DFT results

Crystal	System	Method	TS bond length of the new Ge-Si bond [Å]	TS bond length of the new H-Si bond [Å]	TS bond length of the scissile Ge-H bond [Å]	Lower bound on the magnitude of the unstable-mode frequency at the transition state [cm⁻¹]
otherwise saturated Cl/Si(001)-(2×1) surface	reaction Ge2H6(g) → Ge2H5* + H* (dissociative adsorption) at the two atoms of one dimer (bare Si and bare Si), 2.36 nm² cell	r2SCAN+rVV10	3.07	1.57	1.92	207